DFT results

r²SCAN gives an O atom (bonded to 3 Ga; 3.87 Å from the defect) at an O vacancy (charge 0; the missing O was bonded to 1 Ga and 3 Zn; nearest metals Ga at 1.6 Å, Zn at 1.7 Å, Zn at 2.5 Å, Zn at 2.6 Å and Zn at 3.7 Å) in amorphous InGaZnO4 of low density (5.24 g/cm³) (remark: not checked against measurements; a learned potential made the glass; with the core hole its sign may differ) an initial-state ΔBE(O 1s) vs. the O mean in the defect-free film of 0.41 eV and an O 1s binding energy shift without final-state effects, relative to the same atom in the absence of the defect of 0.07 eV.